* tetragonal BiTaTi [P4/nmm]: r2SCAN mass per unit volume 10.75 g/cm3, formation energy with respect to competing phases 44 meV/atom, atomisation energy per atom 5.09 eV/atom, electronic density of states at the Fermi level N(E_F) 0.82 per eV per atom
* trigonal ZrSe2 [P-3c1]: optB86b-vdW mean atomic volume 26 A^3/atom